Calculated properties

| compound | space group | theory | density of states at the Fermi level [per eV per atom] |
|---|---|---|---|
| Zr6ON | P-31c, no. 163 | r2SCAN | 0.66 |